C4H20B4Cl2N2O6 (P-1), +1.6% uniaxial strain along [010] by mBJ -> calculated smallest direct gap 6.187 eV
Ru2Ir9Co (P4/mmm), -2.4% biaxial strain in the (001) plane by PBEsol+DMFT -> largest long-lived d-shell local moment in the paramagnetic state 0.289 μ_B, largest unscreened (instantaneous) d-shell local moment 1.550 μ_B, ratio of the quasiparticle effective mass to the band mass 1.113
Rb3NbO4 (I-42m), +4.5% biaxial strain in the (100) plane, other dimensions held by GW (G₀W₀@PBEsol) -> calculated energy band gap 4.8 eV
Ag3LaGa2O6 (C2/m), +1% uniaxial strain along [100] by HSE06 -> unit-cell parameter a 5.635 angstrom, lattice constant b 9.649 angstrom, unit-cell edge length c 6.490 angstrom, density ρ 6.847 g/cm^3, nearest-neighbor distance averaged over all atoms 2.069 angstrom, shortest bond length from Ag to its first coordination sphere 2.075 angstrom
Sr2Ta3O8 (C2/m) by r²SCAN (remark: doubtful: a missing or small moment may come from starting with too little spin, or none) -> DOS within ~0.4 eV of EF 0.299 states/eV per atom
Ni2AgIn4 (R-3m) by optB88-vdW (remark: doubtful: it includes the strain energy of another functional's geometry) -> heat of formation -0.1 eV/atom
Ca2Au5Al2 (P4/mmm) by r²SCAN (remark: doubtful) -> DOS within ~0.2 eV of EF 0.394 states/eV per atom
AuTaBr6 (R-3), at 4 GPa by PET-OMAD-S+D3(BJ) (machine-learned potential) -> atomic volume 24 A^3/atom
MgLa2SnO6 (R-3) by WC (remark: doubtful) -> hole effective mass (harmonic mean over directions) 1.849 mₑ
La2AgAuSn4 (Amm2), on the lattice of La2AgAuGa4 by SG4 -> DOS within ~0.2 eV of EF 0.452 states/eV per atom
Sr2Zn3Ga4Pb (P-4m2), +1.6% uniaxial strain along [110], other dimensions held by mBEEF -> DOS within ~0.2 eV of EF 0.330 states/eV per atom
SbTeSe3 (P21/m), at 6 GPa by OFR2 -> optical reflectivity at a wavelength of 589 nm 58.62 %, optical constant n at 589 nm 4.649, k (589 nm) 3.610, optical constant n at 193 nm 1.046, k (193 nm) 1.625